Calculated properties

Q: What does DFT-r2SCAN give for an H atom (neighbours Ga at 1.64 Å (which has 3 O), Ga at 1.80 Å (3 O); nearest O at 2.67 and 2.82 Å) at an O vacancy holding one H (charge +1; as H on metal; the missing O was bonded to 2 Ga and 1 Zn; nearest metals Ga at 1.8 Å, Ga at 1.9 Å, Zn at 2.6 Å, Zn at 3.0 Å and Zn at 3.2 Å) in a-InGaZnO4 at a low density of 5.24 g/cm³ (remark: such values missed their lab check, which had only other elements; a learned potential made the glass)?
A: The nuclear quadrupole coupling constant C_Q of ²H is 0.064 MHz and the quadrupolar asymmetry is 0.41.